First-principles data

HSE06 on r²SCAN geometries gives the 24 Zn atoms in InGaZnO₄ in the amorphous state (quenched structure 6, no defects) (remark: such values missed their lab check; a learned potential made the glass) a site-averaged absolute value of C_Q for ⁶⁷Zn (all Zn sites) of 21.8 MHz, an average magnitude of C_Q(⁶⁷Zn) for the 14 Zn atoms bonded to 4 O of 23.7 MHz and an average magnitude of C_Q(⁶⁷Zn) for the 10 Zn atoms bonded to 5 O of 19.0 MHz.
r²SCAN with semicore states predicts that amorphous In-Ga-Zn-O (In:Ga:Zn = 4:2:3) (in the absence of defects) (remark: such values missed their lab check; a learned potential made the glass) has a mean size of the quadrupole coupling C_Q of ⁶⁷Zn (highest of 6 quenched samples) of 24.7 MHz, a scatter (1σ) of the mean size of the quadrupole coupling C_Q of ⁶⁷Zn (over 6 quenched samples) of 1.9 MHz, a mean size of the quadrupole coupling C_Q of ⁷¹Ga (mean over 6 quenched samples) of 16.8 MHz, a mean size of the quadrupole coupling C_Q of ⁷¹Ga (lowest of 6 quenched samples) of 15.1 MHz, a mean size of the quadrupole coupling C_Q of ⁷¹Ga (highest of 6 quenched samples) of 19.4 MHz and a scatter (1σ) of the mean size of the quadrupole coupling C_Q of ⁷¹Ga (over 6 quenched samples) of 1.5 MHz.